Computed values

With r2SCAN, we obtain for Ca5Al2P6 (#55) a calculated band gap of 0.81 eV.

With HSE06, we obtain for YMo(BO3)2 (#148) a calculated band gap of 3.95 eV.

Calculations on Ca2BC3O5N3 (#146) with HSE06 yield a calculated band gap of 5.70 eV.

Experiment gives IrP2 (P21/c) an optical gap of 1.1 eV (300 K, direct). With HSE06, we obtain for IrP2 (iridium diphosphide) (#15) a calculated band gap of 1.05 eV.

With HSE06, we obtain for HgTaHS2 (#187) a calculated band gap of 0.56 eV.

With r²SCAN+U, we obtain for CuBe4O4F (#164) a calculated band gap of 3.25 eV.

With HSE06, we obtain for Na2ZnPbSn4 (#9) a calculated band gap of 0.47 eV.

Calculations on InSiSe3 (#12) with r²SCAN+rVV10 yield a calculated band gap of 1.43 eV.

With HSE06, we obtain for Sr2SiO4 (distrontium silicate) (#14) a calculated band gap of 6.25 eV.

Calculations on AgBiO2 (#11) with r2SCAN yield a calculated band gap of 1.60 eV.

Calculations on Ba4CaSnNb2O12 (#166) with HSE06 yield a calculated band gap of 4.98 eV.

With HSE06, we obtain for CsCl2F (#62) a calculated band gap of 4.50 eV.

Calculations on Ga2AsTe (#164) with HSE06 yield a calculated band gap of 0.91 eV.

With HSE06, we obtain for RuRhIrZnGa2Ge2 (#34) a calculated band gap of 0.00 eV.

Calculations on YZr3In2 (P4/mmm) with r2SCAN yield a calculated band gap of 0.00 eV.

Calculations on MgHf9Ga2Sb4 (#121) with HSE06 yield a calculated band gap of 0.00 eV.

Calculations on NdCuO3 (#62) with r²SCAN+U (remark: 4f levels left out) yield a calculated band gap of 0.38 eV.

Calculations on Na2CaCrRe2B6P12 (#8) with HSE06 yield a calculated band gap of 1.08 eV.

Calculations on K8Ag4InAl3As8 (#111) with r²SCAN+rVV10 yield a calculated band gap of 0.00 eV.

Calculations on Na6Bi2Mg2HgCdO12 (#3) with HSE06 yield a calculated band gap of 2.24 eV.

With HSE06, we obtain for PbAl2Te4 (#97) a calculated band gap of 1.45 eV.

Calculations on Li2CuAs (#216) with HSE06 yield a calculated band gap of 1.43 eV.

With r²SCAN+rVV10, we obtain for BaHgTe2 (#122) a calculated band gap of 0.59 eV.

With HSE06, we obtain for AuInO2 (R-3m) a calculated band gap of 1.08 eV.